1. one additional He atom incorporated in an amorphous Ti35Al15N50 matrix, in one cell, at the most stable site, with nearby atoms Al 2.43, Al 2.53, N 2.63, Ti 2.70, N 2.72, Al 2.73, N 2.75, Ti 3.40 Å away: DFT-r2SCAN (remark: a most stable site has a host atom moved to another place, and a lower one may have been missed; a learned potential made the glass) helium vibrational wavenumber in the fixed host (lowest of three modes) 164 1/cm, middle of the three He normal-mode frequencies in a rigid host 229 1/cm, highest of the three local vibrational mode (LVM) frequencies of He in the frozen host 412 1/cm